First-principles data

Within DFT-r2SCAN, Ta3W2Au2 (I4/mmm) is found to have a G of 72 GPa and a Young's modulus E of 196 GPa. Within r2SCAN+rVV10, Ta2Co2GaSb (Pmc21) is found to have a G of 64 GPa and a Young's modulus E of 170 GPa. Within r2SCAN+U, rock-salt manganese(II) oxide is found to have a G of 68 GPa and a Young's modulus E of 179 GPa. Measurements on it find a shear modulus of 68.9 GPa (rock salt, 303 K, Hill average of single-crystal constants, resonance) and a Young's modulus of 176 GPa (polycrystal, 298 K). PdSnTe (P213) was studied in DFT-r2SCAN, where its G equals 34 GPa and its Young's modulus E equals 90 GPa.